Simulation summary

## CaLuFeO4 [No. 129]
r2SCAN+U results
density: 6.58 g/cc
decomposition energy (negative if stable): 133 meV per atom

## Na2P3 [No. 69]
HSE06 results
calculated smallest valence-to-conduction band separation at the same k-point: 0.90 eV

## Hf4Os6IrGe6 [No. 229]
r2SCAN results
density: 15.29 g/cc
cohesive energy per atom: 6.67 eV/atom
DOS(EF): 0.56 per eV per atom

## MoSeI [F-43m]
rev-vdW-DF2 results
density: 6.91 g/cc
decomposition energy (negative if stable): 7 meV per atom

## SiNHCl7 [No. 1]
r2SCAN+rVV10 results
formation energy per atom: -0.72 eV/atom

## TlBiOF2 [No. 11]
r2SCAN results
density: 7.75 g/cc
decomposition energy (negative if stable): 37 meV per atom
cohesive energy per atom: 3.68 eV/atom

## LiTl2Br3 [Cmcm]
r2SCAN+rVV10 results
magnetic moment per atom: 0.00 μ_B/atom

## La3MnN5 [No. 140]
PBE results
site magnetic moment (max.): 0.53 μ_B
μ0M: 0.07 T
Fermi-level spin polarization magnitude: 69 %
energy change from FM to the most stable non-FM ordering: 10 meV per magnetic atom

## ordered Ba1.5Sr0.5NbMoO6 [No. 122]
r2SCAN results
site magnetic moment (max.): 1.34 μ_B
μ0M: 0.00 T
energy change from FM to the most stable non-FM ordering: -204.1 meV per magnetic atom

## YCoGa2 [Cmcm]
PBE results
formation energy per atom: -0.54 eV/atom

## CaCu2SiS4 [No. 31]
r2SCAN results
formation energy per atom: -1.00 eV/atom

## Na5InSe4 [C2/c]
r2SCAN results
atomic volume: 28.2 Å³ per atom

## ZrFe4Be4Al4 [I4/mmm]
r2SCAN results
site magnetic moment (max.): 2.11 μ_B
μ0M: 0.57 T
Fermi-level spin polarization magnitude: 28 %
energy change from FM to the most stable non-FM ordering: 44 meV per magnetic atom

## SrSeO3 [P213]
r2SCAN results
magnetic moment per atom: 0.00 μ_B/atom

## Fe2ZnGa5 [No. 58]
r2SCAN results
remark: the magnetic order is undecided
site magnetic moment (max.): 1.61 μ_B
μ0M: 0.09 T
Fermi-level spin polarization magnitude: 61 %
energy change from FM to the most stable non-FM ordering: -13 meV per magnetic atom

## Th2OsN4 [No. 139]
PBEsol results
atomic volume: 14.3 Å³ per atom

## YTeI [No. 12]
r2SCAN+D4 results
atomic volume: 38.6 Å³ per atom

## Cs2NaAgBr6 [No. 139]
HSEsol results
magnetic moment per atom: 0.00 μ_B/atom

## NbTe2 [No. 166]
r2SCAN+rVV10 results
density: 6.98 g/cc
decomposition energy (negative if stable): -50 meV per atom
cohesive energy per atom: 4.47 eV/atom
DOS(EF): 0.36 per eV per atom
lab value: NbTe2 (hexagonal): density 7.6 g/cm³ (298 K)

## RaBa2FeO5 [No. 140]
r2SCAN results
O2 release energy: 4.53 eV per molecule
mass of O2 liberated in step 1 per unit mass of starting material: 1.3 %

## Li7Sn2 [No. 65]
r2SCAN results
density: 2.98 g/cc
decomposition energy (negative if stable): 1 meV per atom
cohesive energy per atom: 2.36 eV/atom
DOS(EF): 0.14 per eV per atom
lab value: density 2.99 g/cm³ (orthorhombic, directly measured density)

## RhPSe [No. 29], nonmagnetic calculation
r2SCAN results
atomic volume: 16.5 Å³ per atom

## Mg6RhO8 [No. 225]
r2SCAN results
atomic volume: 10.0 Å³ per atom

## Cs2AcBr5 [No. 63]
HSE06 results
calculated smallest valence-to-conduction band separation at the same k-point: 5.25 eV